Computed values

Li2CaTiO4 (I-42m) by r2SCAN with the gap of HSE06, with independent particles -> largest principal refractive index in the long-wavelength limit 1.86, oscillator energy in the single-oscillator model of refractive index dispersion 10.0 eV
α-Bi2O11Ti4 by r2SCAN with the gap of HSE06, with independent particles -> largest principal refractive index in the long-wavelength limit 2.37, oscillator energy in the single-oscillator model of refractive index dispersion 7.0 eV
Al4As5In (P21) by r2SCAN+rVV10 with the gap of HSE06, with independent particles -> largest principal refractive index in the long-wavelength limit 2.96, oscillator energy in the single-oscillator model of refractive index dispersion 4.8 eV
Ca2Bi2O5 (P-1) by r2SCAN with the gap of HSE06, with independent particles -> largest principal refractive index in the long-wavelength limit 2.15, oscillator energy in the single-oscillator model of refractive index dispersion 7.0 eV